Computed values

Task: estimate the PBEsol+DMFT result for the (110) surface of TiIrCoSi (space group F-43m) (8.3 Å film) (remark: not the ground state).
Answer: max. long-lived d moment (PM state) 0.676 μ_B, maximum short-time (τ = 0) d-shell moment 1.566 μ_B and quasiparticle mass renormalization 1.833

Task: estimate the HSE06 result for molybdenum-site manganese (MnMo) (site 1 of 2) in Mo2NbTa4C7 (space group Cm) (sublattice concentration 1/6).
Answer: substitution energy 0.49 eV

Task: estimate the HSE06 result for oxygen-site phosphorus (PO) in ZnSrC2O6 (space group R-3) (sublattice concentration 1/24).
Answer: theoretical largest energy gap near the Fermi level 2.461 eV, theoretical energy separation between the highest filled and lowest empty states 2.461 eV, total spin moment per cell 1 μ_B and largest atomic spin magnetic moment 0.259 μ_B

Q: What does r2SCAN+D3(BJ)+SOC give for the (110) AlAuCaSr surface (space group Amm2) (10.9 Å thick)?
A: The DOS near EF (about ±0.2 eV) is 0.734 states/eV per atom.

Task: estimate the HSE06 result for a neutral bismuth-on-copper antisite defect (BiCu) in Y2CuGeBi (space group P6_3/mmc) (30-atom cell, μi = μi(pure element)) (remark: doubtful: it includes the strain energy of another functional's geometry).
Answer: formation enthalpy 2.10 eV

Q: What does WC give for PdSrF4 (space group I4/mcm)?
A: The theoretical largest energy gap near the Fermi level is 2.140 eV and the theoretical energy separation between the highest filled and lowest empty states is 1.179 eV.

Task: estimate the HSE06 result for the (111) Zn3Pd surface (space group Pm-3m) (6.6 Å thick) (remark: doubtful).
Answer: vacuum work function 4.64 eV

Q: What does r2SCAN give for a neutral In interstitial in Au4In4Bi3Sb (space group Cm) (36-atom cell)?
A: The DOS near EF (about ±0.4 eV) is 0.395 states/eV per atom.